Computed values

Within r²SCAN+D3(BJ), La2Te2S in R-3m ((0001) in-plane biaxial strain of +3%) is found to have a hole eff. mass (directional harmonic avg.) of 1.329 m₀, a strain energy of 11.64 meV/atom and an avg. in-plane stress (+ = tension) of 1.724 GPa. Within r2SCAN, SiO2 in Cc (shear strain of +4.5% between the [010] and [001] directions) (remark: doubtful: the cell isn't fully relaxed) is found to have a hole eff. mass (directional harmonic avg.) of 2.695 m₀, a strain energy of 2.643 meV/atom and a τ_shear of 1.258 GPa. langasite-type La3Ga5SnO14 ((0001) plane strained biaxially by -3%, remaining dimensions unchanged) was studied in r2SCAN (remark: doubtful), where its hole eff. mass (directional harmonic avg.) equals 3.264 m₀. In3Se2S in P3m1 was studied in rev-vdW-DF2 (remark: doubtful: the gap is so narrow that the bands may be inverted), where its hole eff. mass (directional harmonic avg.) equals 0.108 m₀. Within PBEsol, Pb4CdS4Se in R3m (on the lattice of Pb4GeS4Se) is found to have a hole eff. mass (directional harmonic avg.) of 0.193 m₀. the nickel platinum oxide NiPtO4 in P-3m1 (under uniaxial strain of -3% in the [0001] direction, other dimensions fixed) was studied in r²SCAN+rVV10, where its hole eff. mass (directional harmonic avg.) equals 2.324 m₀, its strain energy equals 1.696 meV/atom and its uniaxial stress σ (positive in tension) equals -1.828 GPa. C2CdN2 in P42/mnm was studied in HSE06+D3, where its hole eff. mass (directional harmonic avg.) equals 1.092 m₀. Within HISS, the Ti-Rh-Cu-Sn compound TiRhCuSn in F-43m (remark: doubtful: the gap is so narrow that the bands may be inverted) is found to have a hole eff. mass (directional harmonic avg.) of 0.534 m₀. Within AM05, the barium copper indium sulfide BaCu3InS4 in Ama2 (remark: doubtful) is found to have a hole eff. mass (directional harmonic avg.) of 0.894 m₀. Within r2SCAN, Sc2In2P3F3 in C2 (+1.5% uniaxial strain along [010]) is found to have a hole eff. mass (directional harmonic avg.) of 1.311 m₀, a strain energy of 0.611 meV/atom and a uniaxial stress σ (positive in tension) of 0.691 GPa. the vanadium oxide V2O5 in P-1 was studied in rVV10 (remark: doubtful), where its hole eff. mass (directional harmonic avg.) equals 2.874 m₀. Within rMS-RPBEl, GaBN2 in P3m1 is found to have a hole eff. mass (directional harmonic avg.) of 0.673 m₀.